CuYBaS$_2$Te (Cmcm, no. 63), keeping the BaLaCuS$_2$Te lattice | SCAN0 | theoretical bandgap 2.32 eV
intermetallic Ta$_2$Mn$_3$Al (Cmmm, no. 65) | MS-B86bl (remark: doubtful: it includes the strain energy of another functional's geometry) | ΔE$_f$ -0.22 eV atom⁻¹
intermetallic MgGa$_6$Al (P4/mmm, no. 123), at p = 7.5 GPa | DFT (LDA) | theoretical bandgap 0.00 eV
Ti2IrPtNi2Tl2 (P-4m2) | BLYP | average DOS within approximately ±0.2 eV of the Fermi level 0.925 states/eV per atom